Calculated properties

Calculations on BeP2O6 in P21/c (at 300 K) with r²SCAN yield a median mean free path of heat carriers of 7.2 nm, a median group speed of heat-conducting phonon modes of 3.0 km s⁻¹ and a thermal-conductivity-weighted median phonon lifetime of 3.0 ps.
With r2SCAN+SOC, we obtain for ZnCa2SbN in No. 123 (remark: The undoped crystal's own electrons and holes change the coefficient by 10 μV/K or more up to 10²¹ per cm³ at 300 K, up to 10²¹ at 600 K and up to 10²¹ at 900 K, and the second set's often at heavier doping and lower temperature too. Those values hang on the overlap, and on giving electrons and holes the same relaxation time. r2SCAN can close a real gap. HSE06 gives these bands no gap) a Seebeck coefficient at zero doping and 300 K with 1/τ(E) ∝ DOS(E) of -14 μV K⁻¹, a Seebeck coefficient at zero doping and 600 K with 1/τ(E) ∝ DOS(E) of -30 μV K⁻¹ and a Seebeck coefficient at zero doping and 900 K with 1/τ(E) ∝ DOS(E) of -34 μV K⁻¹.